Computed values

Compound & Space group & Functional & Result \\
\hline
GaPS2Se2 & C2, #5 & SCAN & computed band gap 2.21 eV \\
MgZn$_5$O$_6$ & P$\bar{3}$m1 & r2SCAN & lattice constant a 3.012 Å; lattice constant c 14.74 Å; density 6.415 g/cm³; mean distance to the nearest neighbour 2.125 Å; shortest distance from Zn to its first shell of neighbours 2.132 Å; longest distance from Zn to its first shell of neighbours 2.141 Å \\